We ran r2SCAN+rVV10 on InGa2I3 [#139] and found that its 5p-projected electron count per I site in the occupied bands is 5.1 and its iodine 5p band centre (filled states only, valence band top at zero) is -3.20 eV.
When Y3Te4 [#12] is calculated with r2SCAN+rVV10, the 4d-projected electron count per Y site in the occupied bands is 2.0, the 5s-projected electron count per Te site in the occupied bands is 1.7, the mean energy of the filled tellurium 5s states measured from the Fermi level is -12.04 eV, the 5p-projected electron count per Te site in the occupied bands is 4.6 and the mean energy of the filled tellurium 5p states measured from the Fermi level is -3.64 eV.
We ran r2SCAN on La4AgAl [#11] and found that its 5d-projected electron count per La site in the occupied bands is 2.3, its mean energy of the filled lanthanum 5d states measured from the Fermi level is -1.21 eV, its 4f-projected electron count per La site in the occupied bands is 0.1, its mean energy of the filled lanthanum 4f states measured from the Fermi level is -0.91 eV, its 4d-projected electron count per Ag site in the occupied bands is 9.7 and its mean energy of the filled silver 4d states measured from the Fermi level is -5.08 eV.
We ran r2SCAN+U on RbFe(SeO4)2 [#150] and found that its 2p-projected electron count per O site in the occupied bands is 4.9 and its oxygen 2p band centre (filled states only, valence band top at zero) is -2.27 eV.
When LaMgPdGe2 [#119] is calculated with r2SCAN, the 5d-projected electron count per La site in the occupied bands is 2.2, the mean energy of the filled lanthanum 5d states measured from the Fermi level is -2.43 eV, the 4f-projected electron count per La site in the occupied bands is 0.2, the mean energy of the filled lanthanum 4f states measured from the Fermi level is -1.80 eV, the 4d-projected electron count per Pd site in the occupied bands is 9.3 and the mean energy of the filled palladium 4d states measured from the Fermi level is -3.27 eV.
We ran r2SCAN on Ac3I2O10 [#139] and found that its 2p-projected electron count per O site in the occupied bands is 4.8 and its mean energy of the filled oxygen 2p states measured from the Fermi level is -3.49 eV.
When CoNi2InB [#123] is calculated with r2SCAN, the 5p-projected electron count per In site in the occupied bands is 2.3, the mean energy of the filled indium 5p states measured from the Fermi level is -3.84 eV, the 2p-projected electron count per B site in the occupied bands is 2.8 and the mean energy of the filled boron 2p states measured from the Fermi level is -4.70 eV.
When RbNaYF5 [#15] is calculated with r2SCAN, the 4p-projected electron count per Rb site in the occupied bands is 6.0, the rubidium 4p band centre (filled states only, valence band top at zero) is -6.60 eV, the 4d-projected electron count per Y site in the occupied bands is 1.0, the yttrium 4d band centre (filled states only, valence band top at zero) is -1.41 eV, the 2p-projected electron count per F site in the occupied bands is 5.7 and the fluorine 2p band centre (filled states only, valence band top at zero) is -0.71 eV.
We ran r2SCAN on Ta4Rh5Sb5 [#82] and found that its 5p-projected electron count per Sb site in the occupied bands is 3.5 and its antimony 5p band centre (filled states only, valence band top at zero) is -3.27 eV.
When Ca2MgNi2 [Immm] is calculated with r2SCAN, the 3d-projected electron count per Ni site in the occupied bands is 9.1 and the mean energy of the filled nickel 3d states measured from the Fermi level is -1.49 eV.
We ran r2SCAN on Nb6RhSb [#200] and found that its 5p-projected electron count per Sb site in the occupied bands is 3.3 and its mean energy of the filled antimony 5p states measured from the Fermi level is -4.63 eV.
When Sc2InN [#63] is calculated with r2SCAN, the 2p-projected electron count per N site in the occupied bands is 4.2 and the mean energy of the filled nitrogen 2p states measured from the Fermi level is -4.26 eV.